Formula; Symmetry; Case; Functional; Computed band gap [eV]; experiment
Si4CGe3; P3m1; -; HSE06; 0.0; -
Ge4S5Te3; P3m1; -; MN12-SX; 0.0; -
ScAgHfSe4; Imma; -; LDA; 0.2; -
tetragonal CS₂; P4₂/mnm, #136; -; r2SCAN-L; 3.2; -
monoclinic ScInCS; P2/m, #10; [001] axis strained uniaxially by +1.5%; PBEsol; 0.0; -
trigonal Ga₈P₄As₃Sb; P3m1, #156; -; optPBE-vdW; 0.0; -
K3Cd2F7; I4/mmm; on the lattice of K3Zn2F7; evGW@r2SCAN; 7.7; -
tetragonal intermetallic CoCuAl; I4mm, #107; [100] axis strained uniaxially by +1.5%; HSE06; 0.0; -
rhombohedral CB₄Cl₆O; R3m, #160; P = 0.5 GPa; evGW0@PBEsol; 7.2; -
tetragonal intermetallic Sr₂Pd₃MgBi₄; P4̄m2, #115; -; HSE06; 0.0; -
C10H10Br2N2Pd; C2/m; -; LDA; 1.9; -
hexagonal cesium rubidium lanthanum oxide (CsRbLa₂O₄); P6̄m2, #187; -3% strain along the [11̄00] axis, no transverse cell relaxation; DD-RSH-CAM; 5.6; -
tetragonal beryllium copper gallium telluride (Be₂CuGaTe₄); I4̄2m, #121; -; DD-r2SCANH; 1.6; -
Te2Se; R3m; -; rev-vdW-DF2; 0.4; -
tetragonal iridium palladium silicide (IrPd₅Si₃); I4̄m2, #119; -; vdW-DF-cx; 0.0; -
hexagonal plutonium fluoride (PuF₃); P6₃/mmc, #194; -; HISS; 5.6; -
trigonal lead tantalum niobium oxide (Pb₄TaNbO₉); P3c1, #158; -; DD-r2SCANH; 3.4; -
Rb3KCu2Sb2; Pm; -1.2% uniaxial strain along [100]; DD-RSH-CAM; 2.0; -
rhombohedral lead tin magnesium sulfide (Pb₂Sn₂MgS₅); R3m, #160; P = 6 GPa; r2SCAN; 0.0; -
tetragonal cadmium magnesium selenide (Cd₄MgSe₅); I4̄, #82; -; LDA; 0.8; -
monoclinic calcium zinc arsenide (CaZnAs); C2/m, #12; -; HISS; 1.0; -
A15 Nb₃Sn; Pm3̄n, #223; -; LDA; 0.0; band gap = 0 eV (A15, a metal, no gap)
trigonal Ti₂MoS₂Se₄; P3m1, #156; -; PBEsol+DMFT; 0.0; -
tetragonal Ge₂Sn₂Se₃Te; P4mm, #99; -; HSE06; 0.5; -